Calculated properties

| Compound | Functional | Energy barrier [eV] | Energy change of the reaction [eV] |
|---|---|---|---|
| HF + F2(HO)Si-OCH3 reaction | ωB97M-V (Psi4, def2-TZVPD) | 0.479 | -0.268 |
| CH2O elimination from (H3C)3Si–OCH2F | MP2 (Psi4) | 1.605 | -0.007 |
| COF2 elimination from H2(H3C)Si–OCF3 | ωB97M-V (PySCF, def2-TZVPD) | 1.380 | -0.007 |
| CO elimination from H3Si–OCF | B3LYP-D4 (Psi4) | 0.531 | -2.200 |
| C2F4 elimination from H2FSi–CF2CF3 | MP2 (PySCF) | 2.060 | -0.012 |
| CF2 elimination from (H3C)(H3SiO)2Si–CF3 | MP2 (Psi4) | 1.516 | 0.685 |
| CF2 elimination from F(HO)(H3C)Si–CF3 | MP2 (PySCF, basis: jun-cc-pV(Q+d)Z) | 1.334 | 0.554 |
| COF2 elimination from H3Si–OCF3 | OrbMol (a learned potential, on PBE0 structures) | 1.395 | -0.032 |
| the reaction of HF with F3Si-OCH3 | OrbMol (a learned potential, on PBE0 structures) | 0.652 | -0.224 |
| C2F4 leaving (H3C)3Si-CF2CF3 | CCSD(T) at the basis limit | 2.606 | 0.156 |
| HF + H3Si-OCF3 reaction | CCSD(T) at the basis limit | 1.132 | -0.364 |
| CO leaving (H3C)3Si-OCF | OrbMol (a learned potential, on PBE0 structures) | 0.715 | -2.132 |
| F2(HO)Si–OCH3 + 2 HF | OrbMol (a learned potential, on PBE0 structures) | -0.117 | -0.265 |
| the reaction of HF and CH3OH with F3Si-OH | CCSD(T) (Psi4, jul-cc-pV(D+d)Z) | -0.467 | -0.302 |
| the reaction of two HF with HF2Si-OSiF3 | OrbMol (a learned potential, on PBE0 structures) | 0.296 | -0.200 |
| process in which HF and CH3OH jointly react with H3Si-OCF3 | OrbMol (a learned potential, on PBE0 structures) | 0.107 | -0.370 |